Calculated properties

1. amorphous indium gallium zinc oxide with an atomic ratio of In:Ga:Zn = 3:2:1, O atom (bonded to 2 In, 1 Ga and 1 Zn; to 1 In, 1 Ga and 1 Zn without the defect; 3.34 Å from the defect) at an O vacancy (charge +2; the missing O was bonded to 1 In and 2 Ga; nearest metals Ga at 1.7 Å, In at 2.4 Å, Ga at 2.9 Å, Ga at 3.0 Å and In at 3.4 Å): LAK on r²SCAN geometries (remark: such values missed their lab check; a learned potential made the glass; includes a lasting rearrangement of the glass) quadrupole coupling C_Q of ¹⁷O 2.36 MHz
2. hexagonal Ti2AlC [P63/mmc], Pd_C center: optB86b-vdW on r²SCAN geometries (remark: not checked against measurements) solution energy (against bulk Pd and diamond) 5.70 eV
3. cubic ZrC [Fm-3m], Au_Zr center: DFT (r2SCAN) (remark: not checked against measurements) solution energy (against bulk Au and bulk Zr) 7.14 eV
4. gaseous VO(NH2)2, name: diamidooxovanadium: binary-encounter-Bethe (BEB) theory on Hartree-Fock orbitals with an ωB97M-V threshold (remark: not checked against measurements; its ionization threshold is unsure) total electron-impact ionization cross section at 10 eV 0.0898 Å², total electron-impact ionization cross section at 12 eV 0.335 Å²
5. amorphous indium gallium zinc oxide with an atomic ratio of In:Ga:Zn = 2:1:3, In atom (bonded to 6 O; 2.52 Å from the defect) at interstitial H (charge -1; as a hydroxyl; nearest metals Zn at 2.5 Å, In at 2.5 Å, Zn at 2.5 Å, Zn at 2.6 Å and In at 2.7 Å): HSE06 on r²SCAN geometries (remark: such values missed their lab check, which had only other elements; a learned potential made the glass; it may ionize in a larger cell; metals trap two of the electrons, and in HSE06 such forms are almost never as stable as charge +1) quadrupole coupling C_Q of ¹¹⁵In 123 MHz
6. amorphous indium gallium zinc oxide with an atomic ratio of In:Ga:Zn = 1:4:1, Ga atom (bonded to 4 O; 2.83 Å from the defect) at an O vacancy (charge +2; the missing O was bonded to 1 In, 2 Ga and 1 Zn; nearest metals In at 2.4 Å, Ga at 2.5 Å, Zn at 2.7 Å, Ga at 2.8 Å and Zn at 3.2 Å): DFT (r2SCAN) (remark: such values missed their lab check; a learned potential made the glass; includes a lasting rearrangement of the glass) quadrupole coupling C_Q of ⁷¹Ga 15.9 MHz, field-gradient asymmetry η 0.61
7. Mo(110), with half a layer of O in threefold hollows (2×1), band of the in-plane vibration of H bonded to three Mo (the lower in wavenumber of 2 such; one mode per cell) at the reacting site after the step H2S → SH* + H* (H2S dissociates at a bond to H), 1.1 nm² cell: rev-vdW-DF2 (remark: such values missed their lab check in r2SCAN+rVV10; the product may have lower forms) harmonic wavenumber 688 cm-1
8. wurtzite Al0.67Sc0.33N (0001) film on a Mo(110) bottom contact and under a W(110) top contact, electrodes shorted, 8 cation planes thick, ordered alloy with zigzag chains of the rarer cation, bcc Mo and bcc W strained to fit the film, abrupt single-domain model: TASK on r²SCAN+rVV10 geometries (remark: not checked against measurements) difference between the polarities in the two interfaces' mean electron barrier (polarized up minus down) 0.12 eV
9. hexagonal NbN [P-6m2], vacancy-assisted Ag migration, occupying the Nb lattice site, associated with a missing Nb atom: optB86b-vdW on r²SCAN geometries (remark: not checked against measurements) solute-vacancy binding energy (positive if they attract) 0.42 eV
10. thermal ALD of NiSi2 on Si-terminated NiSi2(111) from Ni(CH2CHCH2)2, then SiH2Cl2, doses: 10 Pa for 2 s then 100 Pa for 10 s, with 5 s purges: a mean-field microkinetic model on optB88-vdW//rev-vdW-DF2 (worse than guessing on published processes) (remark: this model missed its lab check; growth from the precursor alone may be false; the model has no sink for the precursor's carbon, so any that stays limits growth; saturation is unsure, as dense layers rebuild the surface; no growth of NiSi2; that may be false, as this functional puts deposition too far uphill; not yet steady) net Ni growth per cycle (100 °C) 0.038 atoms/nm², net Si growth per cycle (100 °C) 0.018 atoms/nm²
11. 4H-SiC [P63mc], Al on Si's site next to Cl on C's site, 4H polytype, charge -2, on the C site with 4 Si at 1.88 to 1.90 Å and the Si site with 4 C at 1.88 to 1.89 Å, atom: Al with 3 C at 1.92 to 1.93 Å and 1 Cl at 2.23 Å, part of the defect: PBEsol ΔSCF on r²SCAN geometries (remark: such values missed their lab check, which had only other elements) core-level Al 2p binding-energy shift (relative to Al on Si's site at charge -1) 0.60 eV
12. AlOF in the amorphous phase, ligand transfer F* + HCOOH → HCOO* + HF, which hands HCOO to a top Al atom (originally bonded to 4 F and 2 O), 1.39 nm² supercell: r²SCAN+rVV10 (remark: this method missed its lab check on barriers; a higher saddle may lie on the way; one site of one small amorphous model; the barrier may be largely the molecule's release from another site; the starting site has a lower form) transition-state energy (relative to the separated reactants) 0.27 eV, reverse barrier (from an intermediate) 0.68 eV
13. α-cristobalite SiO2(101) with 4.9 single silanols per nm², band of the Si-O stretch of O bonded to Hf and Si (mixed with the Hf-O stretch of O bonded to Hf and Si; one mode per cell) at the reacting site before the step O-HfCl3* + H2 → O-HfHCl2* + HCl (earlier: HfCl4 binds at O-H and loses Cl as HCl), 1.6 nm² cell: rev-vdW-DF2 (remark: not checked against measurements) infrared intensity (per cell, field normal to the surface) 320 km/mol
14. clean GaN(10-10), with one Sc atom in the nearest like top site that isn't bonded to the site, reaction Ga(CH3)3(g) → Ga(CH3)2* + CH3* (dissociative adsorption; Ga(CH3)2 goes to the N atom and CH3 to the Ga atom) at two bonded surface atoms (bare Ga and bare N), 1.32 nm² cell: r²SCAN+rVV10 Bader charge of the reacting N atom at the transition state -1.66 e, Bader charge of the reacting C atom at the transition state -0.54 e
15. cluster of 6 Sn atoms on a single layer of 1T-PtSe2, adsorbed without reacting with the surface: rev-vdW-DF2 (remark: the same calculation in r2SCAN+rVV10 missed its lab check) energy of the heaped or upright form less the flat-lying form -0.71 eV
16. amorphous ternary oxide containing indium and gallium in a mole ratio of 3 to 1, O atom (neighbours In at 2.06 Å (which has 5 O), In at 2.09 Å (4 O), In at 2.14 Å (6 O); 3.53 Å from the defect) at an O vacancy (charge +2; the missing O was bonded to 3 In; nearest metals In at 2.5 Å, In at 2.6 Å, In at 2.9 Å, Ga at 3.1 Å and In at 3.2 Å): r²SCAN with half a core hole (remark: such values missed their lab check; a learned potential made the glass; includes a lasting rearrangement of the glass) shift of the onset of the O K-edge absorption (relative to the same atom without the defect) -0.41 eV, shift of the centroid of the O K-edge absorption (relative to the same atom without the defect) -0.12 eV